Compound	Case	Theory	Remark	Stable charge with the Fermi level at the VBM of orthorhombic Hf0.5Zr0.5O2 [e]	Stable charge with the Fermi level at the CBM of orthorhombic Hf0.5Zr0.5O2 [e]
O vacancy with added Cl near the interface of orthorhombic Hf0.5Zr0.5O2(100) on amorphous SiO2	in orthorhombic Hf0.5Zr0.5O2, 0.3 Å from interface 1	r²SCAN	one site in one model; shallow levels aren't counted; includes a wider rearrangement of the stack	2	-1